PBEsol run on rutile VO2 finished: density of states within about 0.2 eV of the Fermi level = 0.498 states/eV per atom, spin polarisation near the Fermi level = 86.77 %, largest spin moment on one atom = 1.001 μB
PBE run on NbPt2Al3 (Pmc21) finished: lattice constant a = 4.153 Å, lattice constant b = 8.291 Å, lattice constant c = 5.469 Å
optB88-vdW run on YPtCd, (110) thin film, about 8 Å thick, with Zn for the outermost Cd finished: work function = 3.23 eV
PBEsol+D3 run on AlB2N3(100) surface (I-4m2), 8.1 Å film (remark: doubtful: it includes the strain energy of another functional's geometry) finished: surface energy = 2.83 J/m²